Calculated properties

Task: estimate the PET-OMAD-S (machine-learned potential) result for CsCuAs in C2/m, monoclinic.
Answer: shear modulus (VRH average) 9.16 GPa, VRH Young's modulus 24.34 GPa, Poisson's ratio ν$_{H}$ in the Hill approximation 0.328, longitudinal sound velocity v$_{l}$ (polycrystalline) 2.666 km/s, transverse wave speed c$_{T}$ in a polycrystalline solid 1.348 km/s and Debye temperature derived from elastic moduli 145.1 K

Task: estimate the HSE06 hybrid DFT result for B2 TiRu in Pm-3m, cubic (applied [110]–[001] shear of +2.25%).
Answer: density of states N(E) averaged over approximately E$_{F}$ ± 0.2 eV 0.151 states/eV per atom and average Fermi velocity 8.566 10⁵ m/s

Q: What does DFT (PBEsol) give for Co$_{4}$NiCu$_{3}$ in R-3m, rhombohedral (under an applied pressure of 7.5 GPa)?
A: The density of states N(E) averaged over approximately E$_{F}$ ± 0.2 eV is 1.026 states/eV per atom, the spin polarization ratio near the Fermi energy is -70.06 % and the maximum spin magnetic moment on a single atom is 1.607 μB.

Task: estimate the LAK result for TiSi4C5 in R3m.
Answer: directionally averaged hole effective mass (harmonic mean) 0.828 m_e

Q: What does BEEF-vdW give for Hf2PdNi3Al2 in P3m1?
A: The density of states N(E) averaged over approximately E$_{F}$ ± 0.2 eV is 0.606 states/eV per atom.

Q: What does r2SCAN meta-GGA give for LaNi in Cmcm, orthorhombic (biaxial ε$_{∥}$ = -2%, (001) plane)?
A: The average volume per atom is 22.4 Å³ per atom.

Q: What does optB88-vdW give for RuTeCl in P-1, triclinic (P-1 atomic arrangement with 62% mixed pairs) (remark: doubtful: it includes the strain energy of another functional's geometry)?
A: The formation energy from the elements is -0.28 eV atom⁻¹.

Task: estimate the optB88-vdW result for In2CO in R-3m.
Answer: density of states N(E) averaged over approximately E$_{F}$ ± 0.2 eV 0.148 states/eV per atom

Task: estimate the SevenNet-l3i5 (machine-learned potential) result for Mn$_{3}$Au$_{11}$ in C2/m, monoclinic.
Answer: formation energy from the elements -0.07 eV atom⁻¹

Task: estimate the LC-ωPBE result for Cu$_{3}$AgSn$_{2}$S$_{4}$Se$_{2}$ in P1, triclinic.
Answer: theoretical direct band gap 5.179 eV

Task: estimate the EAM (force field) result for AgCu$_{7}$ in P-6m2, hexagonal.
Answer: average volume per atom 13.8 Å³ per atom

Task: estimate the HSE06 hybrid DFT result for wurtzite InSb.
Answer: formation energy from the elements -0.22 eV atom⁻¹
In the lab, InSb (zincblende, F-43m) shows a formation enthalpy of -30.5 kJ/mol, or -0.158 eV/atom (300 K).

Q: What does r2SCAN meta-GGA give for Sn$_{2}$Si$_{5}$C$_{6}$Ge in R3m, rhombohedral?
A: The density of states N(E) averaged over approximately E$_{F}$ ± 0.4 eV is 0.089 states/eV per atom.

Task: estimate the rVV10 result for C$_{18}$H$_{16}$N$_{2}$O$_{4}$ in P-1, triclinic (under an applied pressure of 3 GPa).
Answer: lowest Γ-point phonon frequency excluding acoustic modes (imaginary reported as negative) 75.38 cm⁻¹

Task: estimate the r2SCAN meta-GGA result for YScTaNbO$_{8}$ in P2, monoclinic (ε_[100] = +1%, uniaxial).
Answer: E$_{strain}$ 0.650 meV/atom and uniaxial stress (tension positive) 1.745 GPa

Task: estimate the rev-vdW-DF2 result for TiMn$_{2}$Se$_{6}$ in P-3m1, trigonal (at the lattice parameters of TiMn$_{2}$S$_{6}$).
Answer: mean nearest-neighbour distance 2.435 angstrom and mean bond length between the Se site and its 3 nearest neighbours 2.435 angstrom